- m-HfO2, N_O-Si_Hf complex, charge state -1, 4-fold coordinated O site, C1 symmetry: PBEsol at r²SCAN's lattice average distance between the defect Si atom and 3 neighboring O atoms 1.692 Å, nitrogen–silicon bond distance in the defect center 1.767 Å
- ordered Hf0.5Zr0.5O2 (space group Pc), V_Hf, polar orthorhombic phase, Hf and Zr in alternate (001) planes, charge -1, spin 1/2, about C1 symmetry, nucleus: Zr with 7 O at 1.98 to 2.29 Å, 4.63 Å from the atom with the most spin: DD-PBE0 on HSE06 geometries (remark: the state is in doubt; the isotropic part is numerically unsure by about 3 MHz; the isotropic part lacks core polarization) isotropic component of the ⁹¹Zr hyperfine tensor 0.04 MHz
- gaseous GeCl(OiPr)3: PBE0-D3(BJ) distance from the central Ge to the ligand Cl atom 2.155 Å, distance from the central Ge to the ligand O atom 1.739 Å, IAO atomic charge at the Ge centre 1.50 e, Q_Bader of the central Ge 2.38 e
- non-crystalline In-Zn oxide of metal composition In:Zn = 1:3, Zn atom (bonded to 3 O and 1 H; to 4 O without the defect; 1.65 Å from the defect) at an O vacancy holding two H (charge 0; as two H on metals; the missing O was bonded to 1 In and 3 Zn; nearest metals Zn at 2.1 Å, Zn at 2.1 Å, Zn at 2.3 Å, In at 2.3 Å and Zn at 3.2 Å): HSE06 on r²SCAN geometries (remark: such values missed their lab check; a learned potential made the glass) ⁶⁷Zn quadrupole coupling constant (C_Q) 11.6 MHz
- Ni in place of one Mo atom in the top plane of the Mo(110) surface: BEEF-vdW on rescaled rev-vdW-DF2 geometries (remark: the same calculation in rev-vdW-DF2 missed its lab check on pure metals) substitution energy E_sub (Ni from FM bulk Ni, Mo to bulk Mo) -0.09 eV, E_seg (vs. equivalent site 4.4 Å deep, negative when this site is preferred) -0.92 eV
- gas-phase dissociative electron attachment e⁻ + nPrSH → CH3CH2CH2S + H⁻, parent molecule: 1-propanethiol: B2GP-PLYP-D3(BJ)//ωB97X-D3(BJ) (remark: not checked against measurements) Eth (thermochemical, 0 K) 3.05 eV
- cubic zinc-blende Al0.67Sc0.33N with Si substituted on 12.5% of the cation sites and 4.17% of the cation sites left vacant for charge compensation, fully relaxed Al24Sc16Si6N48 supercell, one special quasi-random structure: HSE06 on r²SCAN+rVV10 geometries (remark: not checked against measurements) ΔE vs. wurtzite (B4) 103.1 meV per formula unit
- the reaction W(C2H5)F3* → WF3* + C2H5* on W(110): rev-vdW-DF2 (remark: this method missed its lab check) activation barrier relative to the adsorbed reactant 0.53 eV
- non-crystalline In-Ga oxide of metal composition In:Ga = 1:1, O atom (bonded to 1 In and 2 Ga; 2.62 Å from the defect) at interstitial H (charge -1; as H on metal; nearest metals Ga at 1.7 Å, In at 2.0 Å, Ga at 3.3 Å, In at 3.3 Å and In at 3.4 Å): r²SCAN (remark: not checked against measurements; a learned potential made the glass; usually not the lowest form at this charge; without the cell's charged background, about 0.2 eV higher per unit of positive charge; with the core hole its sign may differ) initial-state contribution to the O 1s binding energy shift from the average over O atoms in the defect-free film 0.13 eV, initial-state oxygen 1s core-electron binding energy minus that of the same atom without the defect -0.29 eV
- clean Si(001)-(2×1) surface with one P substituted just below the reaction site, reaction AsH3(g) → AsH2* + H* (dissociative adsorption) at the two atoms of one dimer (bare Si and bare Si), 2.36 nm² simulation cell: RPBE//r²SCAN+rVV10 (remark: not checked against measurements; the adsorbed state is at another site) reactant adsorption energy (negative if bound) -0.42 eV
- ZrO2:Si (Pca2₁, Si on 6.25% of cation sites), (001) film with εxx = εyy = -3% in the film plane, one quasirandom Zr30Si2O64 supercell, monodomain, index 1 for the long axis, index 3 for the polarization direction relative to fluorite: LDA (remark: not checked against measurements) stiffness coefficient C44 86 GPa, stiffness coefficient C55 99 GPa, stiffness coefficient C66 139 GPa
- bare Mo(110) versus amorphous HfO2 with 6.7 F per nm², initial uptake of MoF6 with no inhibitor, partial pressure of the precursor: 10 Pa: transition-state theory on r²SCAN+rVV10 (no better than guessing on published processes) (remark: this method missed its lab check on sticking probabilities; first steps on ideal surfaces, not a film's selectivity; one patch of a glass that a learned potential made; the slab has a lower form; this approach missed its lab check on selectivity; uptake on Mo(110) may be too high) log10 of the uptake rate on Mo(110) over that on fluorinated HfO2 (250 °C) 0.0, log10 of the uptake rate on Mo(110) over that on fluorinated HfO2 (400 °C) 0.1